Calculated properties

Calculations on Hf-doped layered hexagonal AlN with charge-compensating cation vacancies (Hf on 6.25%, vacancies on 2.08% of cation sites), layers held flat (Al44Hf3N48 SQS supercell, one configuration, coherent with wurtzite (0001) at -1% biaxial strain) with r2SCAN+rVV10 (remark: not checked against measurements) yield an energy above the wurtzite film of 424.0 meV per formula unit.
Calculations on GaN with dual cation substitution by Zn (16.7%) and Hf (16.7%) in the layered-hexagonal (h-BN-type) phase, layers held planar (Ga32Zn8Hf8N48 SQS supercell, one configuration, coherent with wurtzite (0001) at 0% biaxial strain) with HSE06 on r2SCAN+rVV10 geometries (remark: not checked against measurements) yield an energy above the wurtzite film of 381.4 meV per formula unit.